Simulation summary

* (1 1 0) zinc-blende InSb surface, 13.8 Å thick: r2SCAN E_vac − E_CBM 3.95 eV; vs measured: electron affinity 4.59 eV (single crystal, (110) face, photoelectric threshold minus gap)
* (0 0 1) orthorhombic BiO4P surface (space group Cmcm), 7.2 Å thick: HSE06@PBE E_vac − E_CBM 2.64 eV
* In6Se5S (space group Cm), sheet, 2 layers: r²SCAN+D3(BJ) (remark: doubtful) E_vac − E_CBM 4.46 eV
* HfO2, (100)-oriented film, approximately 10 Å thick, with S on the outermost O sites: PBEsol E_vac − E_CBM 4.65 eV
* (1 0 0) tetragonal AlGa2P2Sb surface (space group I-4m2), 6.1 Å thick: r²SCAN+D3(BJ) E_vac − E_CBM 4.89 eV
* monoclinic HgSe2Sn (space group Cm), 2D sheet, 1L: r²SCAN+D3(BJ) E_vac − E_CBM 4.20 eV
* rhombohedral Ag2Cl6Re (space group R-3), 2D sheet, 1L: HSE06@PBE E_vac − E_CBM 4.78 eV
* WMoTe4 (space group Pmma), sheet, 2 layers: r2SCAN E_vac − E_CBM 3.79 eV